Compound	Symmetry	Theory	Result
Rb2BaCdBr6	P21/c	r2SCAN+rVV10	electron occupation of the 4p subshell per rubidium atom 6.0; occupied Rb 4p band center relative to the valence band maximum -8.79 eV; electron occupation of the 5p subshell per barium atom 6.0; occupied Ba 5p band center relative to the valence band maximum -10.90 eV; electron occupation of the 4d subshell per cadmium atom 10; occupied Cd 4d band center relative to the valence band maximum -6.66 eV
Ba1 Ga1 Mg3	P2_1/m	DFT-r2SCAN	electron occupation of the 5p subshell per barium atom 6.0; occupied Ba 5p band centre relative to EF -14.06 eV; electron occupation of the 4s subshell per gallium atom 1.7; occupied Ga 4s band centre relative to EF -6.15 eV; electron occupation of the 4p subshell per gallium atom 3.9; occupied Ga 4p band centre relative to EF -1.87 eV
Y4Rh3Bi8	P-4m2	r2SCAN+rVV10	electron occupation of the 6p subshell per bismuth atom 3.3; occupied Bi 6p band centre relative to EF -2.94 eV
Ag2 Ge4 Pd2 Sr3	Immm	DFT-r2SCAN	electron occupation of the 4d subshell per palladium atom 9.3; occupied Pd 4d band centre relative to EF -3.53 eV; electron occupation of the 4d subshell per silver atom 9.8; occupied Ag 4d band centre relative to EF -5.36 eV; electron occupation of the 4s subshell per germanium atom 1.6; occupied Ge 4s band centre relative to EF -8.74 eV
Cl6 In1 Rh1	C2	r2SCAN+rVV10	electron occupation of the 5s subshell per indium atom 0.9; occupied In 5s band center relative to the valence band maximum -6.69 eV; electron occupation of the 5p subshell per indium atom 1.4; electron occupation of the 4d subshell per rhodium atom 7.6; occupied Rh 4d band center relative to the valence band maximum -2.09 eV; electron occupation of the 3p subshell per chlorine atom 5.3
Cl5 F1 Nb1 Rb2	I4mm	r2SCAN+rVV10	electron occupation of the 4p subshell per rubidium atom 6.0; occupied Rb 4p band center relative to the valence band maximum -10.80 eV; electron occupation of the 4d subshell per niobium atom 3.0; occupied Nb 4d band center relative to the valence band maximum -4.13 eV; electron occupation of the 3p subshell per chlorine atom 5.5; occupied Cl 3p band center relative to the valence band maximum -3.65 eV
Np3 Rb4 Sb1 Te8	R-3m	r2SCAN+rVV10	electron occupation of the 4p subshell per rubidium atom 6.0; occupied Rb 4p band center relative to the valence band maximum -11.78 eV; electron occupation of the 6d subshell per neptunium atom 1.9; electron occupation of the 5f subshell per neptunium atom 4.2; occupied Np 5f band center relative to the valence band maximum -0.70 eV; electron occupation of the 5s subshell per antimony atom 2.0
Lu6 O17 Si4	P2/c	DFT-r2SCAN	electron occupation of the 5d subshell per lutetium atom 1.1; occupied Lu 5d band center relative to the valence band maximum -2.95 eV; electron occupation of the 4f subshell per lutetium atom 14; occupied Lu 4f band center relative to the valence band maximum -1.70 eV; electron occupation of the 3p subshell per silicon atom 0.9; occupied Si 3p band center relative to the valence band maximum -4.31 eV
Nb5 O17 Sr5	Pnnm	DFT-r2SCAN	electron occupation of the 4d subshell per niobium atom 2.6; occupied Nb 4d band centre relative to EF -6.65 eV; electron occupation of the 2p subshell per oxygen atom 5.0; occupied O 2p band centre relative to EF -5.40 eV
Br6 In1 Rb2 Ti1	P2_1/c	r2SCAN+U+rVV10	electron occupation of the 4p subshell per rubidium atom 6.0; occupied Rb 4p band center relative to the valence band maximum -10.28 eV; electron occupation of the 5s subshell per indium atom 1.9; occupied In 5s band center relative to the valence band maximum -2.38 eV; electron occupation of the 5p subshell per indium atom 0.9; electron occupation of the 3d subshell per titanium atom 2.4
Hf1 Na2 S1 Se2	C2/m	DFT-r2SCAN	electron occupation of the 5d subshell per hafnium atom 2.5; electron occupation of the 4p subshell per selenium atom 4.9; occupied Se 4p band center relative to the valence band maximum -1.77 eV; electron occupation of the 3p subshell per sulfur atom 4.9; occupied S 3p band center relative to the valence band maximum -2.33 eV
C41H35FeNP2	P1	r2SCAN+rVV10	electron occupation of the 2p subshell per carbon atom 2.9; occupied C 2p band center relative to the valence band maximum -5.57 eV; electron occupation of the 3p subshell per phosphorus atom 2.6; occupied P 3p band center relative to the valence band maximum -4.88 eV